Simulation summary

ωB97X-D3(BJ) predicts that gaseous MoCl5(thf)⁺ (singlet, cation of: pentachloro(tetrahydrofuran)molybdenum) has a shortest Mo–Cl bond length (central atom to ligand) of 2.168 angstrom, a maximum centre-to-ligand Mo–Cl distance of 2.239 angstrom, a distance between Mo and O of 2.179 angstrom, a smallest ∠(Cl–Mo–Cl) of 89 deg, a θ_max(Cl–Mo–Cl) of 167 deg and a Cl-Mo-O bond angle (min.) of 84 deg.